First-principles data

Crystal  Space group  Case  Theory  Remark  Result
3C-SiC  -  boron dopant on a carbon site  HSE06 hybrid DFT  a lower state may be missing; a further charge may be stable; not checked against measurements  upper limit of the stable charge-state range 1 e; lowest thermodynamically stable charge state -1 e
tetragonal BaTiO3  P4mm  Rh on Ti's site  r2SCAN with HSE06 band edges  the perfect host is probably unstable at 0 K; a further charge may be stable  upper limit of the stable charge-state range 2 e; lowest thermodynamically stable charge state -2 e
YAl₃N₄  Cm  iron dopant on an yttrium site, an ordered alloy  r2SCAN with HSE06 band edges  this method missed its lab check  upper limit of the stable charge-state range 2 e; lowest thermodynamically stable charge state -1 e
m-HfO₂  -  rhodium dopant on a hafnium site  DD-RSH-CAM  the carriers may be the host's own; a charge may not be stable; a further charge may be stable  upper limit of the stable charge-state range 3 e
GeSi₃  P4̄m2  rhenium dopant on a germanium site, an ordered alloy  HSE06 hybrid DFT  this method missed its lab check  upper limit of the stable charge-state range 0.00 e; lowest thermodynamically stable charge state -1 e
2H-WS2  P63/mmc  interstitial Ti  HSE06 hybrid DFT  a lower state may be missing; a further charge may be stable; this method missed its lab check  upper limit of the stable charge-state range 2 e; lowest thermodynamically stable charge state 0.00 e
1T-HfS₂  -  zinc dopant on a hafnium site  r2SCAN+rVV10 with HSE06 band edges  a further charge may be stable  upper limit of the stable charge-state range 0.00 e; lowest thermodynamically stable charge state -2 e
monoclinic ZrO₂  P2₁/c  lithium dopant on a zirconium site  HSE06 hybrid DFT  a further charge may be stable  upper limit of the stable charge-state range 1 e; lowest thermodynamically stable charge state -3 e
3R-MoS₂  -  nickel interstitial defect  HSE06 hybrid DFT  a lower state may be missing; a further charge may be stable; this method missed its lab check  upper limit of the stable charge-state range 1 e; lowest thermodynamically stable charge state 0.00 e
beta-Si₃N₄  P6₃/m  cadmium dopant on a silicon site  HSE06 hybrid DFT  a further charge may be stable  upper limit of the stable charge-state range 0.00 e; lowest thermodynamically stable charge state -2 e
h-BN  -  arsenic dopant on a nitrogen site  r2SCAN+rVV10 with HSE06 band edges  -  upper limit of the stable charge-state range 1 e; lowest thermodynamically stable charge state -1 e
C-type Dy₂O₃  -  calcium dopant on a dysprosium site, on the 8a site with 6 O neighbours at a mean 2.28 Å  r2SCAN with HSE06 band edges  a further charge may be stable; this method missed its lab check  upper limit of the stable charge-state range 0.00 e; lowest thermodynamically stable charge state -1 e
2H-WSe₂  -  nickel interstitial defect  r2SCAN+rVV10 with HSE06 band edges  a lower state may be missing; a further charge may be stable  upper limit of the stable charge-state range 1 e; lowest thermodynamically stable charge state 0.00 e
wurtzite AlN  P6₃mc  chromium interstitial defect  DD-RSH-CAM  a lower state may be missing; this method missed its lab check  upper limit of the stable charge-state range 3 e; lowest thermodynamically stable charge state -2 e
rocksalt MgO  -  cobalt interstitial defect  DD-RSH-CAM  a lower state may be missing; a further charge may be stable; this method missed its lab check  upper limit of the stable charge-state range 3 e
sinoite (Si₂ON₂)  -  gallium dopant on a silicon site  r2SCAN with HSE06 band edges  a further charge may be stable; this method missed its lab check  upper limit of the stable charge-state range 0.00 e; lowest thermodynamically stable charge state -3 e
Al2SbAs  P-4m2  interstitial Mg, an ordered alloy  r2SCAN+rVV10 with HSE06 band edges  a lower state may be missing; a further charge may be stable  upper limit of the stable charge-state range 2 e; lowest thermodynamically stable charge state 0.00 e
HfZrO4  P21  Cr on Hf's site, an ordered alloy  DD-RSH-CAM  this method missed its lab check  upper limit of the stable charge-state range 1 e
zincblende AlP  -  nitrogen interstitial defect  r2SCAN with HSE06 band edges  a lower state may be missing; a charge may not be stable  upper limit of the stable charge-state range 2 e
zinc-blende ZnSe  F-43m  Ta on Zn's site  DD-RSH-CAM  -  upper limit of the stable charge-state range 3 e; lowest thermodynamically stable charge state 0.00 e
Ta₃N₅  Cmcm  oxygen interstitial defect  HSE06 hybrid DFT  a further charge may be stable; a lower state may be missing; this method missed its lab check  upper limit of the stable charge-state range 0.00 e; lowest thermodynamically stable charge state -2 e
zincblende GeSi  F4̄3m  tantalum interstitial defect  DD-RSH-CAM  a lower state may be missing; a charge may not be stable; this method missed its lab check  upper limit of the stable charge-state range 2 e
B4C  Cm  F on C's site, on the 2a site with 4 B neighbours at a mean 1.56 Å  r2SCAN with HSE06 band edges  a charge may not be stable; a further charge may be stable  upper limit of the stable charge-state range 3 e
CuAu-ordered GaAlAs2  P-4m2  Cu on Ga's site, an ordered alloy  DD-RSH-CAM  this method missed its lab check  upper limit of the stable charge-state range 0.00 e; lowest thermodynamically stable charge state -2 e